{"formula": "Cu3YSi2", "sg": "C2/m", "xc": "DFT (r2SCAN)", "optical dielectric constant (real part, 633 nm)": -0.29, "ε2 at 633 nm": 12}